## bare (100) face of TiN, reaction GaMe3 → GaMe2* + Me* (GaMe3 = trimethylgallium) at a full inhibitor layer of butanethiol (bound by BuSH → C4H9S* + ½ H2; 5.6 per nm²), less one molecule per cell,, 1.78 nm² cell
rev-vdW-DF2//r²SCAN+rVV10 results
remark: not checked against measurements; the inhibitors move aside, over an unknown barrier; the reference layer relaxed to a lower form
final-state energy with products adsorbed, relative to reactants at infinite separation: 0.91 eV

## a-SiO2 with a surface OH coverage of 4.1 per nm², reaction O-[C3H9Si]* + Al(iBu)3 → O-Al(iBu)2* + [C3H9Si]iBu (Al(iBu)3 = triisobutylaluminium) at a full inhibitor layer of (dimethylamino)trimethylsilane (bound by SiMe3(NMe2) + H* → SiC3H9* + C2H7N; 2.8 per nm²), less one molecule per cell,, 1.45 nm² cell
HSE06-D3(BJ)//r²SCAN+rVV10 results
remark: not checked against measurements; includes a rearrangement of the surface; one patch of a glass that a learned potential made; the slab has a lower form
final-state energy with products adsorbed, relative to reactants at infinite separation: -0.97 eV
reaction energy to the fully separated products, referenced to the separated reactants: -1.08 eV